Simulation summary

Q: What does r2SCAN+rVV10 give for Mn3VSe8 in R-3m, #166?
A: The plasma frequency is 1.48 eV, the rms Fermi velocity is 2.51 ×10⁵ m/s, the resistivity times mean free path is 64.7 ×10⁻¹⁶ Ω m², the lowest plasma frequency is 1.21 eV, the highest plasma frequency is 1.59 eV and the resistivity times mean free path along best axis is 54.3 ×10⁻¹⁶ Ω m².

Q: What does r²SCAN give for CsCl-type DyAl?
A: The plasma frequency is 3.90 eV, the rms Fermi velocity is 6.49 ×10⁵ m/s and the resistivity times mean free path is 22.1 ×10⁻¹⁶ Ω m².

Task: estimate the r²SCAN result for ZrCuGaGe in P4/nmm, #129.
Answer: plasma frequency 5.24 eV, rms Fermi velocity 6.06 ×10⁵ m/s, resistivity times mean free path 11.3 ×10⁻¹⁶ Ω m², lowest plasma frequency 4.82 eV, highest plasma frequency 5.45 eV and resistivity times mean free path along best axis 10.7 ×10⁻¹⁶ Ω m²

Q: What does r2SCAN+U give for Ba2Cu3RhF12 in R-3m, #166?
A: The plasma frequency is 0.27 eV, the rms Fermi velocity is 0.30 ×10⁵ m/s, the resistivity times mean free path is 237 ×10⁻¹⁶ Ω m², the lowest plasma frequency is 0.06 eV, the highest plasma frequency is 0.33 eV and the resistivity times mean free path along best axis is 162 ×10⁻¹⁶ Ω m².

Task: estimate the r²SCAN result for Sc2Ni in P-62m, #189.
Answer: plasma frequency 2.33 eV, rms Fermi velocity 1.82 ×10⁵ m/s, resistivity times mean free path 19.4 ×10⁻¹⁶ Ω m², lowest plasma frequency 1.39 eV, highest plasma frequency 3.53 eV and resistivity times mean free path along best axis 9.47 ×10⁻¹⁶ Ω m²

Q: What does r²SCAN give for V4C in I41/amd, #141?
A: The plasma frequency is 2.31 eV, the rms Fermi velocity is 2.21 ×10⁵ m/s, the resistivity times mean free path is 21.7 ×10⁻¹⁶ Ω m², the lowest plasma frequency is 1.77 eV, the highest plasma frequency is 2.54 eV and the resistivity times mean free path along best axis is 18.2 ×10⁻¹⁶ Ω m².

Q: What does r²SCAN give for Ni2SiAs in Pbca?
A: The plasma frequency is 3.08 eV, the rms Fermi velocity is 3.66 ×10⁵ m/s, the resistivity times mean free path is 20.7 ×10⁻¹⁶ Ω m², the lowest plasma frequency is 2.32 eV, the highest plasma frequency is 3.51 eV and the resistivity times mean free path along best axis is 16.1 ×10⁻¹⁶ Ω m².

Q: What does r2SCAN+rVV10 give for ScTeSe4 in C2/m, #12?
A: The plasma frequency is 2.52 eV, the rms Fermi velocity is 3.83 ×10⁵ m/s, the resistivity times mean free path is 31.7 ×10⁻¹⁶ Ω m², the lowest plasma frequency is 2.01 eV, the highest plasma frequency is 3.08 eV and the resistivity times mean free path along best axis is 22.0 ×10⁻¹⁶ Ω m².

Q: What does r²SCAN give for SrGaSn in P63/mmc, #194?
A: The plasma frequency is 1.78 eV, the rms Fermi velocity is 4.62 ×10⁵ m/s, the resistivity times mean free path is 78.6 ×10⁻¹⁶ Ω m², the lowest plasma frequency is 1.61 eV, the highest plasma frequency is 2.08 eV and the resistivity times mean free path along best axis is 60.7 ×10⁻¹⁶ Ω m².

Task: estimate the r²SCAN result for Mg2RhAg in P4/mmm.
Answer: plasma frequency 6.04 eV, rms Fermi velocity 8.66 ×10⁵ m/s, resistivity times mean free path 12.1 ×10⁻¹⁶ Ω m², lowest plasma frequency 5.48 eV, highest plasma frequency 7.02 eV and resistivity times mean free path along best axis 8.86 ×10⁻¹⁶ Ω m²

Task: estimate the r²SCAN result for TiNb2Al2 in P4/mbm.
Answer: plasma frequency 3.71 eV, rms Fermi velocity 3.61 ×10⁵ m/s, resistivity times mean free path 13.5 ×10⁻¹⁶ Ω m², lowest plasma frequency 2.45 eV, highest plasma frequency 5.41 eV and resistivity times mean free path along best axis 6.49 ×10⁻¹⁶ Ω m²

Task: estimate the r²SCAN result for Nb4C2AsS in P-6m2, #187.
Answer: plasma frequency 4.65 eV, rms Fermi velocity 5.61 ×10⁵ m/s, resistivity times mean free path 14.0 ×10⁻¹⁶ Ω m², lowest plasma frequency 3.49 eV, highest plasma frequency 5.14 eV and resistivity times mean free path along best axis 11.6 ×10⁻¹⁶ Ω m²

Task: estimate the r²SCAN result for La2FeRuAs2O2 in P-4m2, #115.
Answer: plasma frequency 0.69 eV, rms Fermi velocity 2.74 ×10⁵ m/s, resistivity times mean free path 308 ×10⁻¹⁶ Ω m², lowest plasma frequency 0.11 eV, highest plasma frequency 0.85 eV and resistivity times mean free path along best axis 208 ×10⁻¹⁶ Ω m²

Task: estimate the r²SCAN result for LaCu2InSi in P4/nmm, #129.
Answer: plasma frequency 4.98 eV, rms Fermi velocity 6.78 ×10⁵ m/s, resistivity times mean free path 14.9 ×10⁻¹⁶ Ω m², lowest plasma frequency 4.37 eV, highest plasma frequency 5.25 eV and resistivity times mean free path along best axis 13.4 ×10⁻¹⁶ Ω m²

Q: What does r²SCAN give for BaCu5AgP2 in P4/mmm?
A: The plasma frequency is 4.29 eV, the rms Fermi velocity is 7.58 ×10⁵ m/s, the resistivity times mean free path is 21.2 ×10⁻¹⁶ Ω m², the lowest plasma frequency is 3.75 eV, the highest plasma frequency is 4.54 eV and the resistivity times mean free path along best axis is 19.1 ×10⁻¹⁶ Ω m².

Q: What does r²SCAN give for DyZnAl in P63/mmc, #194?
A: The plasma frequency is 4.26 eV, the rms Fermi velocity is 4.72 ×10⁵ m/s, the resistivity times mean free path is 14.9 ×10⁻¹⁶ Ω m², the lowest plasma frequency is 3.44 eV, the highest plasma frequency is 4.62 eV and the resistivity times mean free path along best axis is 13.8 ×10⁻¹⁶ Ω m².

Task: estimate the r²SCAN result for Zr2Ni6Ge in P-3m1, #164.
Answer: plasma frequency 3.28 eV, rms Fermi velocity 2.86 ×10⁵ m/s, resistivity times mean free path 14.5 ×10⁻¹⁶ Ω m², lowest plasma frequency 2.92 eV, highest plasma frequency 3.91 eV and resistivity times mean free path along best axis 12.6 ×10⁻¹⁶ Ω m²

Task: estimate the r²SCAN result for RuCuGa2 in Cmme, #67.
Answer: plasma frequency 2.94 eV, rms Fermi velocity 3.82 ×10⁵ m/s, resistivity times mean free path 23.4 ×10⁻¹⁶ Ω m², lowest plasma frequency 2.65 eV, highest plasma frequency 3.31 eV and resistivity times mean free path along best axis 17.9 ×10⁻¹⁶ Ω m²

Q: What does r²SCAN give for NaCl-type tin monophosphide?
A: The plasma frequency is 8.88 eV, the rms Fermi velocity is 14.7 ×10⁵ m/s and the resistivity times mean free path is 9.17 ×10⁻¹⁶ Ω m².

Q: What does r2SCAN+rVV10 give for SrAgSb2 in P4/nmm, #129?
A: The plasma frequency is 4.00 eV, the rms Fermi velocity is 5.33 ×10⁵ m/s, the resistivity times mean free path is 18.1 ×10⁻¹⁶ Ω m², the lowest plasma frequency is 2.45 eV, the highest plasma frequency is 4.58 eV and the resistivity times mean free path along best axis is 14.4 ×10⁻¹⁶ Ω m².

Task: estimate the r²SCAN result for Ca2NiCu3Ge4 in P-4m2.
Answer: plasma frequency 5.52 eV, rms Fermi velocity 6.68 ×10⁵ m/s, resistivity times mean free path 11.3 ×10⁻¹⁶ Ω m², lowest plasma frequency 4.05 eV, highest plasma frequency 6.12 eV and resistivity times mean free path along best axis 9.29 ×10⁻¹⁶ Ω m²

Task: estimate the r²SCAN result for Ca3MnNb3N8 in R-3m.
Answer: plasma frequency 2.66 eV, rms Fermi velocity 4.47 ×10⁵ m/s, resistivity times mean free path 32.1 ×10⁻¹⁶ Ω m², lowest plasma frequency 1.86 eV, highest plasma frequency 2.98 eV and resistivity times mean free path along best axis 26.1 ×10⁻¹⁶ Ω m²

Q: What does r²SCAN give for Nb3VB7 in Cmcm, #63?
A: The plasma frequency is 3.57 eV, the rms Fermi velocity is 4.37 ×10⁵ m/s, the resistivity times mean free path is 18.2 ×10⁻¹⁶ Ω m², the lowest plasma frequency is 3.12 eV, the highest plasma frequency is 4.07 eV and the resistivity times mean free path along best axis is 14.1 ×10⁻¹⁶ Ω m².

Task: estimate the r²SCAN result for SrPt2Si2 in P4/nmm, #129.
Answer: plasma frequency 4.95 eV, rms Fermi velocity 6.45 ×10⁵ m/s, resistivity times mean free path 13.2 ×10⁻¹⁶ Ω m², lowest plasma frequency 2.65 eV, highest plasma frequency 5.77 eV and resistivity times mean free path along best axis 9.69 ×10⁻¹⁶ Ω m²